Computed values

When TiNiGe (titanium nickel germanide) in R3m is calculated with DFT-r2SCAN, the signed spin polarisation of the current (majority +, minority −) is 0.00 %.
When ScNi3H (scandium nickel hydride) in Pm-3m is calculated with DFT-r2SCAN, the signed spin polarisation of the current (majority +, minority −) is 0.00 %.